Simulation summary

We ran rev-vdW-DF2 on Te(Pd)^0 in TiPdTe4 in P-3m1, No. 164 (cell size N_atoms = 24) and found that its DOS within ~0.4 eV of EF is 0.563 states/eV per atom.
We ran DFT-PBEsol on Bi(Sn) (next to 1 Ge and 3 Sn) in Sn5Ge2Si5 in Pm, No. 6 (1 in every 10 substituted) and found that its DOS within ~0.4 eV of EF is 0.205 states/eV per atom.
We ran DFT (r2SCAN) on PbGe3Sn8S8Te2Se2 in Cm, No. 8 (remark: doubtful: the cell and its end members may not have kept one structure) and found that its E_mix (ref. Pb2Sn4S4TeSe and Ge2Sn4S4TeSe, both Cm) is -1.199 meV/atom.
We ran BLYP on CdS in Cmc21, No. 36 and found that its hole effective mass (harmonic mean over directions) is 0.333 m_0. Experiment gives CdS (P63mc) a hole mass of 0.8 m_e (density-of-states).